{"compound": "a-Ge–Te–Se (5 at.% Ge, 66 at.% Te and 29 at.% Se)", "method": "r2SCAN+rVV10", "remark": "a learned potential made the glass", "harmonic vibrational heat capacity per unit mass at 500 K [J/(g K)]": 0.223, "harmonic vibrational heat capacity per unit mass at 600 K [J/(g K)]": 0.223}
{"compound": "a-In-Ga-Zn-O (cation ratio In:Ga:Zn = 40:33:27)", "method": "r2SCAN+rVV10", "remark": "a learned potential made the glass", "harmonic vibrational heat capacity per unit mass at 100 K [J/(g K)]": 0.193, "harmonic vibrational heat capacity per unit mass at 150 K [J/(g K)]": 0.277, "harmonic vibrational heat capacity per unit mass at 200 K [J/(g K)]": 0.342, "harmonic vibrational heat capacity per unit mass at 250 K [J/(g K)]": 0.390, "harmonic vibrational heat capacity per unit mass at room temperature [J/(g K)]": 0.424, "harmonic vibrational heat capacity per unit mass at 400 K [J/(g K)]": 0.467}